Computed values

transition-state theory on optB88-vdW//r²SCAN+rVV10 gives tricarbonyl(trimethylenemethane)ruthenium adsorbed on a full inhibitor layer of CF3COOH (bound by CF3COOH + OH* → C2O2F3* + H2O; 3.4 per nm²), less one molecule per cell, on amorphous SiO2 film surface with an areal OH density of 4.1/nm² (1.45 nm² periodic slab model) (remark: not checked against measurements; one patch of a glass that a learned potential made; the slab has a lower form; with estimated vibrations) an Arrhenius activation energy for molecular desorption (250 °C) of 0.69 eV, a log10(k_des/s⁻¹) for molecular desorption at 150 °C of 9.3, a log10(k_des/s⁻¹) for molecular desorption at 250 °C of 10.9 and a log10(k_des/s⁻¹) for molecular desorption at 350 °C of 12.0.
transition-state theory on optB88-vdW//r²SCAN+rVV10 gives (cyclopentadienyl)trimethoxohafnium adsorbed on a-Si3N4 with 4.3 NH2/nm² and 4.3 NH/nm² (1.16 nm² periodic slab model) (remark: not checked against measurements; one patch of a glass that a learned potential made; the slab has a lower form) an Arrhenius activation energy for molecular desorption (250 °C) of 1.18 eV, a log10(k_des/s⁻¹) for molecular desorption at 150 °C of 8.5, a log10(k_des/s⁻¹) for molecular desorption at 250 °C of 11.2 and a log10(k_des/s⁻¹) for molecular desorption at 350 °C of 13.0.
transition-state theory on HSE06-D3(BJ)//r²SCAN+rVV10 predicts that MoOF4 adsorbed on a full inhibitor layer of (dimethylamino)trimethylsilane (bound by SiMe3(NMe2) + H* → SiC3H9* + C2H7N; 2.7 per nm²) on amorphous Al2O3 film surface with an areal OH density of 7.2/nm² (1.11 nm² periodic slab model) (remark: not checked against measurements; one patch of a glass that a learned potential made; the slab has a lower form; with estimated vibrations) has an Arrhenius activation energy for molecular desorption (400 °C) of 0.66 eV, a log10(k_des/s⁻¹) for molecular desorption at 250 °C of 10.6, a log10(k_des/s⁻¹) for molecular desorption at 400 °C of 12.1 and a log10(k_des/s⁻¹) for molecular desorption at 550 °C of 13.0.
transition-state theory on r²SCAN+rVV10 gives HfCl4 adsorbed on a full inhibitor layer of trichloro(propyl)silane (bound by Si(nPr)Cl3 → SiC3H7Cl* + 2 Cl*; 1.3 per nm²) on bare ruthenium(0001) (1.57 nm² periodic slab model) (remark: not checked against measurements; the inhibitors move aside, over an unknown barrier; with estimated vibrations) an Arrhenius activation energy for molecular desorption (250 °C) of 2.35 eV, a log10 of the attempt frequency for molecular desorption in s⁻¹ at 250 °C of 17.6, a log10(k_des/s⁻¹) for molecular desorption at 150 °C of -10.4, a log10(k_des/s⁻¹) for molecular desorption at 250 °C of -5.0 and a log10(k_des/s⁻¹) for molecular desorption at 350 °C of -1.4.
transition-state theory on rev-vdW-DF2//r²SCAN+rVV10 predicts that MoCl5 adsorbed on a full inhibitor layer of 1,2,4-triazole (bound by triazole → C2H2N3* + ½ H2; 5.6 per nm²) on TiN (100), bare (1.78 nm² periodic slab model) (remark: not checked against measurements; its electronic state is in doubt; with estimated vibrations) has an Arrhenius activation energy for molecular desorption (400 °C) of 1.15 eV, a log10(k_des/s⁻¹) for molecular desorption at 250 °C of 8.2, a log10(k_des/s⁻¹) for molecular desorption at 400 °C of 10.7 and a log10(k_des/s⁻¹) for molecular desorption at 550 °C of 12.2.
transition-state theory on r²SCAN+rVV10 predicts that MoCl5 adsorbed on a full inhibitor layer of CF3COOH (bound by CF3COOH → C2OF3* + O* + ½ H2; 3.4 per nm²), less one molecule per cell, on bare tungsten(110) (1.48 nm² periodic slab model) (remark: not checked against measurements; with estimated vibrations) has an Arrhenius activation energy for molecular desorption (400 °C) of 2.57 eV, a log10 of the attempt frequency for molecular desorption in s⁻¹ at 400 °C of 18.7, a log10(k_des/s⁻¹) for molecular desorption at 250 °C of -6.1, a log10(k_des/s⁻¹) for molecular desorption at 400 °C of -0.5 and a log10(k_des/s⁻¹) for molecular desorption at 550 °C of 2.9.
transition-state theory on ωB97M-V//r²SCAN+rVV10 predicts that HfCl4 adsorbed on a full inhibitor layer of hexanethiol (bound by HexSH + OH* → C6H13S* + H2O; 4.2 per nm²) on amorphous HfO2 film surface with an areal OH density of 6.7/nm² (1.19 nm² periodic slab model) (remark: not checked against measurements; one patch of a glass that a learned potential made; the adsorbed precursor has a lower state, perhaps behind a barrier; with estimated vibrations) has an Arrhenius activation energy for molecular desorption (250 °C) of 0.98 eV, a log10(k_des/s⁻¹) for molecular desorption at 150 °C of 6.5, a log10(k_des/s⁻¹) for molecular desorption at 250 °C of 8.7 and a log10(k_des/s⁻¹) for molecular desorption at 350 °C of 10.2.